With r2SCAN, we obtain for zinc chromium nitride (Zn$_{3}$CrN$_{4}$) (Pmn2$_{1}$) a NLO coefficient d$_{powder}$ of 26.2 pm/V, a largest nonlinear optical coefficient d with fundamental and second harmonic polarised in the same direction of 45.0 pm/V and a nonlinear optical Miller delta δ$_{M}$ of 0.056 pm/V.
Calculations on sodium copper oxide (NaCu$_{2}$O$_{2}$) (Pnma) with r2SCAN yield a vib. free energy (50 K) of 54 meV per atom, a vib. free energy (100 K) of 52 meV per atom, a vib. free energy (200 K) of 40 meV per atom, a vib. free energy (298 K) of 20 meV per atom, a vib. free energy (600 K) of -80 meV per atom and a vib. free energy (1000 K) of -270 meV per atom.
Calculations on mobile holes (h⁺) in SrBiBS$_{4}$ (C2/m) with r²SCAN + spin-orbit coupling yield a maximum PF/τ at room temperature of 5.6 ×10¹⁰ W/(m K² s), a maximum PF/τ at 600 K of 13 ×10¹⁰ W/(m K² s) and a maximum PF/τ at 900 K of 18 ×10¹⁰ W/(m K² s).
Calculations on MgMn$_{5}$O$_{7}$F (R3m) with r²SCAN+U and HSE06 yield a maximum longitudinal piezoelectric stress coefficient of 0.23 C m⁻², a largest longitudinal piezoelectric modulus d of 2.9 pC/N, a largest shear piezoelectric strain coefficient of 5.9 pC/N, a magnitude of the hydrostatic piezoelectric coefficient d$_{h}$ of 0.6 pC/N, a longitudinal piezoelectric g constant maximised over direction of 30.2 mV m/N and a maximum thickness-mode electromechanical coupling coefficient k_t² of 0.3 %.
With r2SCAN, we obtain for Ti2Rh6B (Fm-3m) a mean coefficient of linear thermal expansion at 1000 K of 9.4 ×10⁻⁶ K⁻¹ and a mean coefficient of linear thermal expansion at 1300 K of 9.5 ×10⁻⁶ K⁻¹.
With r2SCAN, we obtain for PbBi2CdO6 (R3) (remark: without LO-TO splitting) a highest Γ-point phonon frequency of 550 cm^-1.
Calculations on CaCoTeO6 (C2) with r²SCAN+U yield an average on-site IFC (Ca) of 105 N/m, an average on-site IFC (Co) of 550 N/m, an average on-site IFC (Te) of 719 N/m and an average on-site IFC (O) of 246 N/m.
Calculations on Si5O(PO4)6 (R-3) with r2SCAN yield a Si-projected mean phonon frequency of 548 cm^-1, a P-projected mean phonon frequency of 674 cm^-1 and an O-projected mean phonon frequency of 573 cm^-1.
With r²SCAN+rVV10, we obtain for potassium telluride (K$_{2}$Te$_{3}$) (Pnma) a root-mean-square displacement of K along one axis at 0 K of 0.070 Å and a root-mean-square displacement of Te along one axis at 0 K of 0.047 Å.
With r2SCAN, we obtain for gold indium oxide (AuInO$_{2}$) (R$\bar{3}$m) (T = 600 K) a phonon frequency at which cumulative κ$_{lat}$ reaches 50% of the total of 75 cm^-1 and a phonon frequency at which cumulative κ$_{lat}$ reaches 90% of the total of 178 cm^-1.
With HSE06, we obtain for the 3d5/2 core orbital of zirconium in cubic perovskite PbZrO$_{3}$ a BE relative to the VBM of 177.48 eV.
Calculations on W3O8 (Pbam) with r²SCAN+U (remark: without LO-TO splitting) yield a highest Γ-point phonon frequency of 819 cm^-1.
With r2SCAN, we obtain for Nowotny–Juza LiZnAs (remark: signs depend on the cell's orientation) a nonlinear optical coefficient d$_{14}$ of -111 pm/V.
Calculations on melilite-type Ca$_{2}$CoSi$_{2}$O$_{7}$ with r²SCAN+U and HSE06 yield an elastic constant C$_{11}$ of 148 GPa, an elastic constant C$_{12}$ of 96.2 GPa, an elastic constant C$_{13}$ of 57.1 GPa, an elastic constant C$_{33}$ of 159 GPa, an elastic constant C$_{44}$ of 23.9 GPa and an elastic constant C$_{66}$ of 55.4 GPa.
Calculations on strontium palladium tungsten oxide (SrPdWO$_{6}$) (P312) with r2SCAN yield a vib. free energy (50 K) of 67 meV per atom, a vib. free energy (100 K) of 65 meV per atom, a vib. free energy (200 K) of 55 meV per atom, a vib. free energy (298 K) of 37 meV per atom, a vib. free energy (600 K) of -53 meV per atom and a vib. free energy (1000 K) of -227 meV per atom.
Calculations on CuAu-ordered CuAlS$_{2}$ with r2SCAN yield an electron Fröhlich coupling constant of 0.371, a binding energy of the electron polaron of 19 meV, a polaron mass for electrons of 0.28 m_0, an α$_{h}$ of 0.739, a hole polaron binding energy of 38 meV and a polaron-renormalised hole mass of 1.2 m_0.
With r2SCAN, we obtain for HfGa2-type TiAl$_{2}$ (T = 600 K) (remark: metallic, and in good metals electrons carry most of the heat; by r2SCAN, their part is 43 W/(m K) at 300 K; the lattice part leaves out scattering by electrons, so may be too high) an a-axis phonon thermal conductivity κ$_{ph}$ of 11 W m⁻¹ K⁻¹, a κ$_{lat}$ (b axis) of 11 W m⁻¹ K⁻¹ and a c-axis lattice thermal conductivity of 7.7 W m⁻¹ K⁻¹.
Calculations on strontium yttrium sulfide (SrY$_{2}$S$_{4}$) (Pnma) with r2SCAN yield an electron Fröhlich coupling constant of 1.87, a binding energy of the electron polaron of 68 meV, a polaron mass for electrons of 0.82 m_0, an α$_{h}$ of 2.51, a hole polaron binding energy of 96 meV and an average LO phonon energy of 36 meV.
With r²SCAN + spin-orbit coupling, we obtain for Zn2SiTe4 (I-42m) a Seebeck coefficient α at 900 K without doping of -6 μV/K.
Calculations on silver copper fluoride (Ag$_{2}$CuF$_{6}$) (P2$_{1}$/c) with PBEsol+U (remark: without LO-TO splitting) yield a highest Γ-point phonon frequency of 494 cm^-1.
With r2SCAN, we obtain for sodium cadmium oxide (Na$_{14}$Cd$_{2}$O$_{9}$) (P$\bar{3}$) an average on-site IFC (Na) of 65 N/m, an average on-site IFC (Cd) of 161 N/m and an average on-site IFC (O) of 106 N/m.
With r2SCAN, we obtain for ThFe2SiC (Cmcm) a computed band gap including spin-orbit coupling of 0.00 eV.
With r2SCAN, we obtain for X2-Y$_{2}$SiO$_{5}$ a r.m.s. amplitude of vibration of yttrium parallel to the a axis at 298 K of 0.070 Å, a root-mean-square displacement of yttrium atoms along b at 298 K of 0.073 Å, a u$_{rms}$,∥c(Y, 298 K) of 0.066 Å, a r.m.s. amplitude of vibration of silicon parallel to the a axis at 298 K of 0.064 Å, a root-mean-square displacement of silicon atoms along b at 298 K of 0.064 Å and a u$_{rms}$,∥c(Si, 298 K) of 0.070 Å.
With r2SCAN, we obtain for calcium chromium nitride (Ca$_{3}$CrN$_{3}$) (Cmcm) a root-mean-square displacement of Ca along one axis at 298 K of 0.080 Å, a root-mean-square displacement of Cr along one axis at 298 K of 0.065 Å and a root-mean-square displacement of N along one axis at 298 K of 0.084 Å.